{"compound": "In3Ga4P2As5", "space_group": "R3m", "method": "DFT (PBEsol)", "calculated highest occupied to lowest unoccupied eigenvalue gap [eV]": 0.000}
{"compound": "WMoS4", "space_group": "P-6m2", "system": "neutral S vacancy (next to 3 Mo), 24-atom cell", "method": "DFT (PBEsol)", "calculated highest occupied to lowest unoccupied eigenvalue gap [eV]": 0.124}